Computed values

## α-cristobalite SiO2(101) with a single-silanol density of 4.9 nm⁻², band of the O-H stretch of hydrogen-bonded OH bonded to Si (one mode per cell) at the reacting site before the step O-HfCl3* + H2Se → O-HfCl2(SeH)* + HCl (earlier: HfCl4 binds at O-H and loses Cl as HCl), 1.6 nm² surface cell
DFT (PBEsol) results
remark: not checked against measurements; rough, from few k-points
absolute IR intensity A per cell (E ∥ surface, both directions summed): 770 km/mol